[r2SCAN with HSE06 band edges] RhO2 on diamond(110) (remark: this method failed its lab check): electron injection barrier = 3.60 eV, hole injection barrier = 1.69 eV
[r2SCAN with HSE06 band edges] AlGaSb2(001) contacted by Au2Ga (remark: this method failed its lab check): electron injection barrier = 0.60 eV, hole injection barrier = 0.25 eV
[r2SCAN with HSE06 band edges] Ru on Ga2AsSb(001) (remark: this method failed a lab check: a barrier's change between two contacts on one III–V crystal; this method failed a lab check: a barrier's change between two nitrides or other such compounds on Si or Ge): electron injection barrier = 0.14 eV, hole injection barrier = 0.28 eV
[r2SCAN with HSE06 band edges] AlSb(001) contacted by HfNi2Si2 (remark: this method failed its lab check): electron injection barrier = 0.93 eV, hole injection barrier = 0.64 eV